First-principles data

crystal & space group & functional & result \\
\hline
Hf2Fe2Co5 & Fmmm & r²SCAN+SOC & orbital moments (spins along a, Hf) -0.038 μB \\
Ti2MnFe3 & R-3m & r²SCAN+SOC & orbital moments (spins along c, Mn) -0.001 μB; orbital moments (spins along c, Fe) 0.039 μB; orbital moments (spins along a, Ti) -0.016 μB; orbital moments (spins along a, Mn) 0.008 μB; orbital moments (spins along a, Fe) 0.036 μB \\
MnScInSe3 & P21/m & r²SCAN+SOC & orbital moments (spins along [1 0 −0.15], Mn) 0.021 μB; orbital moments (spins along b, Mn) 0.020 μB \\
Ni2Pt3Zn & P4/mmm & r²SCAN+SOC & orbital moments (spins along c, Ni) 0.057 μB; orbital moments (spins along a, Ni) 0.024 μB \\